r2SCAN+rVV10 gives the reaction MoCp2H2 → MoH(C5H5)2* + H* (MoCp2H2 = bis(cyclopentadienyl)dihydridomolybdenum) at a full inhibitor layer of aniline (bound by aniline → C6H6N* + ½ H2; 2.0 per nm²), less one molecule per cell, on clean W(110) (1.48 nm² of surface per supercell) (remark: an unconfirmed saddle) an atoms-in-molecules (AIM) charge of the reacting W atom at the transition state of 0.14 e, an atoms-in-molecules (AIM) charge of the reacting Mo atom at the transition state of 0.84 e and an atoms-in-molecules (AIM) charge of the reacting H atom at the transition state of -0.43 e.